Calculated properties

Zn2VO4(OH) (Pnma, No. 62) by r²SCAN+SOC -> spin splitting of the valence band 0.00 meV, linear-in-k valence-band spin-splitting parameter 0.00 eV Å, magnitude of the conduction-band spin splitting 0.00 meV, linear spin-splitting coefficient of the conduction band 0.00 eV Å